First-principles data

r2SCAN+D3(BJ)-ATM gives the O_N defect (site 2 of 2) in Hf8CN4 [R-3m] (substitution level 1/8) (remark: doubtful: it includes the strain energy of another functional's geometry) a ΔE_sub of -0.9 eV. MACE-MPA-0 (machine-learned potential) predicts that the Mo_Mn defect in TaMnCo2 [Fm-3m] (substitution level 1/8) has a ΔE_sub of 1.1 eV. PET-OMat-S (machine-learned potential) predicts that LiC6 [P6/mmm] has a formation energy from the elements of -0.2 eV atom⁻¹. PBEsol gives the Hf_Sc defect in Y3ScO6 [Cmc2_1] (substitution level 1/4) a ΔE_sub of 1.8 eV.